DFT results

Task: estimate the RPBE-D3//r²SCAN+rVV10 result for Sn(NMe2)4 adsorbed on Si(100)-(2×1), with one Cl on each dimer atom (molecular adsorption, coverage 0.85 nm⁻²) (remark: not checked against measurements; the gap nearly closes, so it's sensitive to the cell and method; at best metastable, as a reacted form is lower in r2SCAN+rVV10).
Answer: binding energy to the surface (negative if bound) -0.54 eV

Q: What does r²SCAN+rVV10 give for Si₂H₆ adsorbate on a fluorinated wurtzite-type ZnO(101̄0) slab, 11.9 F atoms/nm² (molecular adsorption, coverage 0.75 nm⁻²) (remark: not checked against measurements; the surface is metastable, as it has a lower form; at best metastable, as a reacted form is lower in r2SCAN+rVV10)?
A: The binding energy to the surface (negative if bound) is -0.54 eV.

Task: estimate the LAK on r²SCAN geometries result for an O atom (bonded to 2 Ga and 1 Zn; 2.70 Å from the defect) at interstitial H (charge -1; as H on metal; nearest metals Ga at 1.6 Å, Ga at 2.0 Å, Ga at 2.8 Å, Zn at 3.3 Å and In at 3.4 Å) in a-InGaZnO₄ at a low density of 4.75 g/cm³ (remark: such values missed their lab check; a learned potential made the glass; usually not the lowest form at this charge).
Answer: C_Q(¹⁷O) 4.23 MHz

Q: What does ωB97X-D3(BJ) give for gaseous TiCl3(NMe2)⁺ (doublet, cation of: trichloro(dimethylamido)titanium)?
A: The Ti(center)–Cl(ligand) distance is 2.127 Å, the Ti–N distance is 2.041 Å, the smallest ∠(Cl–Ti–Cl) is 113 °, the maximum Cl-Ti-Cl angle is 114 °, the minimum bond angle θ(Cl–Ti–N) is 103 ° and the widest Cl–Ti–N angle is 107 °.

Q: What does ωB97M-V/SMD//B3LYP-D4 give for the second intermediate in the aqueous cleavage of the Si-O bond of Si(OH)2-O in the ring Si(OH)2O(SiH2O) (a cluster model of strained SiO2) by acid hydrolysis with H3O⁺ (3 further explicit waters, etchant at 1 mol/L, associative path; at this point: adduct)?
A: The Wiberg bond index (WBI) for the Si-O bond to the departing group is 0.67, the q_IAO(central Si) is 1.89 e and the IAO charge on the leaving O is -1.05 e.

Task: estimate the LAK + Landauer transport result for the bcc W Σ3[11̄0](551̄)/(117) ATGB (remark: the same calculation in r2SCAN missed its lab check).
Answer: area-normalized resistance 1.88 fΩ m², mean probability of electron backscattering into the (551̄) grain for incidence from that grain 56.0 %, mean probability of electron backscattering into the (117) grain for incidence from that grain 60.1 % and ballistic Landauer conductance per unit area 0.3095 ×10¹⁵ S/m²

Task: estimate the optB88-vdW//r²SCAN+rVV10 result for the reaction Hf(OtBu)4 → C16H35HfO4* + H* (by C-H scission; Hf(OtBu)4 = tetrakis(tert-butoxo)hafnium) on Mo (110), bare (cell footprint 1.54 nm²) (remark: r2SCAN+rVV10 missed its lab check on barriers).
Answer: E_a from the adsorbed state 0.74 eV and E_TS relative to the separated reactants -2.08 eV

Q: What does ωB97M-V/C-PCM//B3LYP-D4 with no outer waters give for the reaction [Si(H₃SiO₄)(OH)₃] + H₄SiO₄ ⇌ [Si(H₃SiO₄)₂(OH)₂] + H₂O in aqueous solution (ligand, in any protonation state: silicate) (remark: not checked against measurements, and ωB97M-V/SMD's mean absolute error on binding constants is 8.1 log units)?
A: The log_10 K (25 °C) is 1.5.

Task: estimate the PBE0-D3(BJ) on r²SCAN+rVV10 geometries result for the reaction Si-CH3 + CH3OH → Si-OCH3 + CH4 of one molecule with one Si-CH3 bond in non-crystalline SiCN hydrogenated to 39 at.% H (cell formula Si₃₆N₂₂C₂₈H₅₄) (attack on Si bonded to 2 N and 2 C, cleaving one 1.86 Å bond to C that carries 3 H and 1 Si, at 110°, 111° and 112° to that bond, site chosen for low TS energy) (remark: not checked against measurements; the glass is a bond-switching model).
Answer: reactant complex energy with respect to the isolated molecule and the empty glass -0.45 eV

Task: estimate the rev-vdW-DF2 result for adsorbed C₂H₅ on the (101̄1) surface of ruthenium (0.93 nm² of surface per periodic cell).
Answer: E_f per adsorbate at 1.1 nm⁻² (average, referenced to CH₄(g) and H₂(g)) 0.52 eV, E_f per adsorbate at 2.2 nm⁻² (average, referenced to CH₄(g) and H₂(g)) 0.56 eV, E_f per adsorbate at 3.2 nm⁻² (average, referenced to CH₄(g) and H₂(g)) 0.60 eV, E_f per adsorbate at 4.3 nm⁻² (average, referenced to CH₄(g) and H₂(g)) 0.68 eV, E_f per adsorbate at 5.4 nm⁻² (average, referenced to CH₄(g) and H₂(g)) 0.82 eV and E_f per adsorbate at 6.5 nm⁻² (average, referenced to CH₄(g) and H₂(g)) 0.96 eV

Q: What does transition-state theory on optB88-vdW//r²SCAN+rVV10 give for the reaction O-H* + Ru(EtCp)(dmpd) → O-Ru(EtCp)* + Hdmpd (Ru(EtCp)(dmpd) = (2,4-dimethylpentadienyl)(ethylcyclopentadienyl)ruthenium) at a full inhibitor layer of trimethoxy(propyl)silane (bound by Si(nPr)(OMe)3 + H* → SiC5H13O2* + CH4O; 2.8 per nm²), less one molecule per cell, on amorphous SiO2 with 4.1 OH per nm² (1.45 nm² cell, gas at 10 Pa) (remark: not checked against measurements; one patch of a glass that a learned potential made; the slab has a lower form; with estimated vibrations)?
A: The log10 of the net turnover frequency in s⁻¹ at 150 °C, neglecting competing reactions is -9.3, the log10 of the net turnover frequency in s⁻¹ at 250 °C, neglecting competing reactions is -6.6 and the log10 of the net turnover frequency in s⁻¹ at 350 °C, neglecting competing reactions is -4.7.

Q: What does HSE06 on r²SCAN+rVV10 geometries give for ZrO₂:Si (Pca2₁, Si on 6.25% of cation sites) (no applied stress, Zr₃₀Si₂O₆₄ quasirandom supercell (one configuration), homogeneous reversal via polar-spacer layer interchange) (remark: not checked against measurements; the path passes a structure below both polar states)?
A: The energy barrier for polarization reversal is 14.4 meV per formula unit.

Q: What does r²SCAN+rVV10 give for SiCl₂ adsorbed on a bare RuAl(110) slab (molecular adsorption, coverage 1.00 nm⁻²) (remark: at best metastable, as a reacted form is lower in r2SCAN+rVV10)?
A: The total Bader charge summed over the adsorbate atoms, net of nuclear charge is 0.06 e and the work function change upon adsorption is 0.51 eV.

Task: estimate the r2SCAN result for (O₂)_i in amorphous In–Ga–Zn–O (In:Ga:Zn = 2:1:1) (charge 0, as a triplet O2 molecule, with O bonded to Zn at 2.43 Å, and O bonded to no metal) (remark: a learned potential made the glass).
Answer: bond length d(O-O) 1.211 Å, highest harmonic vibrational frequency of the defect atoms (host fixed) 1547 cm^-1 and ⟨q_Bader⟩ of those O atoms -0.05 e

Q: What does r²SCAN+rVV10 give for ZnEt2 adsorbed on β-Si3N4(0001) with 6.0 NH2 and 6.0 NH per nm² (molecular adsorption, coverage 0.67 nm⁻²)?
A: The total Bader charge summed over the adsorbate atoms, net of nuclear charge is -0.10 e and the adsorption-induced vacuum level shift is 0.71 eV.

Q: What does transition-state theory on optB88-vdW//r²SCAN+rVV10 give for RuO4 adsorbed on a full inhibitor layer of benzenethiol (bound by PhSH → C6H5S* + ½ H2; 5.4 per nm²) on Cu (111), bare (cell footprint 1.48 nm²) (remark: not checked against measurements; the adsorbed precursor is ionized, so this holds only at about one per cell; with estimated vibrations)?
A: The Arrhenius activation energy for molecular desorption (250 °C) is 0.83 eV, the log10 of the first-order rate constant for molecular desorption in s⁻¹ at 150 °C is 5.5, the log10 of the first-order rate constant for molecular desorption in s⁻¹ at 250 °C is 7.4 and the log10 of the first-order rate constant for molecular desorption in s⁻¹ at 350 °C is 8.7.